HSE06 on r²SCAN geometries run on amorphous InGaZnO4 of low density (5.53 g/cm³), Zn atom (bonded to 4 O; 3.67 Å from the defect) at an O vacancy (charge +2; the missing O was bonded to 3 In; nearest metals In at 2.3 Å, In at 2.4 Å, In at 3.0 Å, Ga at 3.5 Å and In at 3.6 Å) (remark: such values missed their lab check; a learned potential made the glass; includes a lasting rearrangement of the glass) finished: ⁶⁷Zn quadrupole coupling constant (C_Q) = -31.7 MHz